Within r2SCAN, Mn4Sb3Te (P-6m2) (remark: the magnetic order is undecided) is found to have a net spin moment of 0.00 μB/atom.